Simulation summary

With Tersoff (force field), we obtain for SiGe [Pm] (uniaxial strain ε = +0.8% along [010]) a total energy per atom referenced to zero strain of 0.631 meV/atom and a uniaxial stress (+ tensile, − compressive) of 1.172 GPa.
Calculations on MgAgCu [Imma] (-2% uniaxial strain along [010]) with PET-OMAD-S (machine-learned potential) yield a total energy per atom referenced to zero strain of 2.168 meV/atom and a uniaxial stress (+ tensile, − compressive) of -2.198 GPa.
With GGA-PBEsol, we obtain for Sc₂GaAlO₆ [P-6m2] (under biaxial strain of -3.6% in the (0001) plane, other dimensions fixed) (remark: doubtful) a total energy per atom referenced to zero strain of 46.70 meV/atom.
With PBE+U, we obtain for cuprite (Cu₂O) (+3% axial strain along [111] at fixed cross-section) a total energy per atom referenced to zero strain of 3.692 meV/atom and a uniaxial stress (+ tensile, − compressive) of 2.820 GPa.
Calculations on TiSiO₄ [P2] (uniaxial strain ε = +3% along [001]) with SevenNet-l3i5 (machine-learned potential) yield a total energy per atom referenced to zero strain of 3.321 meV/atom and a uniaxial stress (+ tensile, − compressive) of 2.184 GPa.
Calculations on YScSi₂O₇ [C2] (under biaxial strain of +1.5% in the (001) plane, other dimensions fixed) with PET-OMat-S (machine-learned potential) yield a total energy per atom referenced to zero strain of 5.561 meV/atom and a half-trace of the in-plane stress tensor (compression negative) of 4.636 GPa.
Calculations on CaI2 [Pnnm] (-0.8% uniaxial strain along [010]) with GGA-PBEsol yield a total energy per atom referenced to zero strain of 0.129 meV/atom and a uniaxial stress (+ tensile, − compressive) of -0.129 GPa.
With GGA-PBEsol, we obtain for Li₂TaNbO₆ [R-3] (+2% (0001) biaxial strain) a total energy per atom referenced to zero strain of 5.817 meV/atom and a half-trace of the in-plane stress tensor (compression negative) of 4.649 GPa.